Simulation summary

With r²SCAN, we obtain for La3AlVS7 (No. 173) a cV(298 K) of 0.377 J/(g K).